First-principles data

compound & case & theory & remark & result \\
\hline
H/Si(001)-(2×1), H-covered everywhere but the reaction site & reaction Ga(C2H5)3(g) → Ga(C2H5)2* + C2H5* (dissociative adsorption) at the two atoms of one dimer (bare Si and bare Si), surface supercell of 2.36 nm² & HSE06-D3(BJ)//r2SCAN+rVV10 & not checked against measurements & energy of adsorption before reaction, with negative values for bound states -1.20 eV; reaction energy with the separated reactants as the zero of energy, to the product -3.33 eV \\
α-cristobalite SiO2(101) with 4.9 single silanols per nm² & reaction O-H* + SiH(NMe2)3 → O-SiH(NMe2)2* + HNMe2 (first ligand exchange), 1.63 nm² cell & HSE06-D3(BJ)//r2SCAN+rVV10 & not checked against measurements & energy of adsorption before reaction, with negative values for bound states -1.00 eV; reaction energy from separated reactants to separated products -1.25 eV; reaction energy from separated reactants to separated products, best site found -1.25 eV; energy of reaction from isolated reactants to adsorbed products, before any product desorbs -1.53 eV; energy of desorption of the gaseous product 0.27 eV \\